Calculated properties

orthorhombic perovskite rubidium niobate by r²SCAN → ρ 5.45 g/cc, cohesive energy per atom 5.82 eV atom⁻¹
orthorhombic distrontium cerate(100) surface (Pbca) by r²SCAN → surface energy γ 0.88 J m-2
rhombohedral PbSnS<sub>2</sub>(21-34) surface (R-3m) by r²SCAN → surface energy γ 0.22 J m-2
rhombohedral HoOs<sub>3</sub>IrP<sub>12</sub> (R-3) by r²SCAN (remark: 4f moments left out) → net spin moment 0.00 Bohr magnetons per atom
tetragonal CoNi<sub>3</sub>Be<sub>5</sub> (I4mm) by r²SCAN → intrinsic resistivity at 300 K 9.0 μΩ cm
rhombohedral Sr<sub>2</sub>Y<sub>2</sub>N<sub>3</sub> (R-3m) by r²SCAN → atomic volume 20.0 Å3/atom
orthorhombic mercuric iodate (Pca2<sub>1</sub>) by an optimally tuned hybrid (PBE-based, with a spin-orbit correction) → calculated optimally tuned hybrid-functional separation between the lowest direct gap and the fundamental gap 0.00 eV
Se2S (P2/c) by r²SCAN → ρ 3.53 g/cc, E<sub>hull</sub> (compound itself excluded from the hull) 49 meV/atom, cohesive energy per atom 2.62 eV atom⁻¹